DFT results

Formula	Symmetry	Theory	Remark	Result	lab value
LaMg2PN4	I-42m	r2SCAN+U ΔSCF, scaled to measurement	-	predicted lowest Ce³⁺ 4f → 5d excitation energy 2.49 eV	-
chromium aluminum carbide MAX phase	P6_3/mmc	PBEsol	-	cell volume per atom 11 Å³/atom	-
YHfB4	P6/mmm	r2SCAN	-	net magnetization 0.0 μ_B/atom	-
CsLa5Ni12Ge12	P2/c	r2SCAN	-	flatness of the Wulff polyhedron 3.72; area fraction of the dominant facet family in the Wulff shape 64 %; area-weighted mean surface energy from the Wulff construction 0.65 J/m²; formation energy of a 5-nanometer particle -0.481 eV per atom; sphericity (Wulff construction) 0.69	-
KRh2P2	I4/mmm	r2SCAN	-	G-modulus 37.2 GPa; modulus of elasticity in tension 92.6 GPa	-
Sc6PtCu26Al3	P-4m2	r2SCAN	-	formation enthalpy -0.3 eV per atom	-
MgZnGe2Te5(01-14) surface	P3m1	r2SCAN+rVV10	-	surface energy 0.2 J/m²	-
LiScTe2	P3m1	r2SCAN	-	formation enthalpy -1.4 eV per atom	-
Ga2SiS2	P-3m1	r2SCAN+D4, quasi-harmonic to first order	-	c-axis CTE at 300 K (r2SCAN) 11.0 ×10⁻⁶ K⁻¹	-
HfV2O6	C2/m	r2SCAN+U+rVV10	-	largest atomic magnetic moment 0.73 μ_B; spontaneous magnetization 0.00 T; energy of the lowest non-ferromagnetic order relative to the ferromagnetic state -1 meV per magnetic atom	-
KBiO3 (potassium bismuthate)	P6_322	r2SCAN+rVV10	-	cell volume per atom 17 Å³/atom	-
TaCu3Po4	P-43m	r2SCAN+rVV10	-	K_0 36 GPa	-
Hf5Bi2H4	I4/mmm	r2SCAN	-	G-modulus 22 GPa; modulus of elasticity in tension 55 GPa	-
Sr5In3	I4/mcm	r2SCAN	the magnetic order is undecided	largest atomic magnetic moment 0.15 μ_B; spontaneous magnetization 0.01 T; absolute value of the spin polarization at E_F 24 %	-
Cd2InGaGe2N6	I-42d	r2SCAN	-	calculated density 6.73 g/cm3; energy relative to competing phases 26 meV per atom; atomization energy per atom 3.83 eV per atom	-
Mo3B(010) surface	Cmcm	RPBE	-	hydrogen adsorption energy calculated with the RPBE functional -0.95 eV	-
Ag10Si4O13	P-1	r2SCAN	-	net magnetization 0.0 μ_B/atom	-
NaReN2	P6_3/mmc	r2SCAN+rVV10	-	net magnetization 0.0 μ_B/atom	-
Zr2WCd2	I4/mmm	r2SCAN	-	K_0 102 GPa	-
scrutinyite (lead(IV) oxide)	-	r2SCAN	-	calculated density 9.66 g/cm3; energy relative to competing phases -44 meV per atom; atomization energy per atom 3.80 eV per atom	density 9.867 g/cm³ (scrutinyite, X-ray density); PbO2 (P42/mnm): cohesive energy 970.7 kJ/mol (298 K)
RbTlGaAlS4	C2/c	HSE06	-	theoretical min. direct gap 3.35 eV; theoretical E_g (with SOC) 3.18 eV	-
CoSc5Se5	C2/m	PBEsol	-	calculated density 4.94 g/cm3; energy relative to competing phases 192 meV per atom; electronic DOS g(E_F) 0.82 per eV per atom	-
CsRh3O6(001) surface	Cmcm	r2SCAN	-	surface energy 0.3 J/m²	-
Al3O3(PO4)	C2	HSE06	-	theoretical min. direct gap 6.37 eV	-